{"formula": "As2 O1 Sr4", "sg": "I4mm", "xc": "r2SCAN meta-GGA", "VRH shear modulus G [GPa]": 35.71, "E_Hill [GPa]": 86.97, "elastic constant C11 [GPa]": 113.8, "elastic constant C12 [GPa]": 18.17, "elastic constant C13 [GPa]": 25.31}
{"formula": "Al1 Ba2 O4", "sg": "I4/mmm", "xc": "PET-OMAD-S (machine-learned potential)", "VRH shear modulus G [GPa]": 46.53, "E_Hill [GPa]": 121.1, "elastic constant C11 [GPa]": 156.1, "elastic constant C12 [GPa]": 78.69, "elastic constant C13 [GPa]": 70.31, "elastic constant C33 [GPa]": 161.1}
{"formula": "Pd7 Rh1", "sg": "Fm-3m", "xc": "MACE-MPA-0 (machine-learned potential)", "VRH shear modulus G [GPa]": 55.66, "E_Hill [GPa]": 149.0, "elastic constant C11 [GPa]": 191.5, "elastic constant C12 [GPa]": 134.3, "elastic constant C44 [GPa]": 86.79, "νH": 0.338}
{"formula": "As1 Co1 Cu1", "sg": "F-43m", "xc": "PET-OMat-S (machine-learned potential)", "VRH shear modulus G [GPa]": 30.10, "E_Hill [GPa]": 83.22, "elastic constant C11 [GPa]": 139.0, "elastic constant C12 [GPa]": 107.6, "elastic constant C44 [GPa]": 46.41, "νH": 0.383}